| Formula | Symmetry | Functional | Magnetic moment per atom [Bohr magnetons per atom] |
|---|---|---|---|
| RaRu2O6 | #227 | r²SCAN | 0.0 |
| CaMnN2 | #43 | r²SCAN | 0.8 |
| Eu2OIF | #67 | r²SCAN+rVV10 | 2.8 |
| CaCo2O4 | #59 | r²SCAN+U | 0.0 |